GaN, (110) film, about 8 Å thick, with In for the outermost Ga; LAK; theoretical VBM–CBM gap: 0.36 eV
monoclinic In2Al3GaSb2As4 in C2; r²SCAN; theoretical density: 4.786 g cm⁻³; mean nearest-neighbour (NN) spacing: 2.544 Å; lattice parameter along the a axis: 5.971 Å; cell length b: 17.97 Å; c: 5.971 Å; β angle of the conventional unit cell: 90.43 degrees